Computed values

We ran DFT-HSE06 on thorium oxide difluoride [P63/mmc] and found that its theoretical VBM–CBM gap is 7.2 eV.

We ran DFT-HSE06 on BaPt(CN)4 [P4/mmm] and found that its theoretical VBM–CBM gap is 3.6 eV.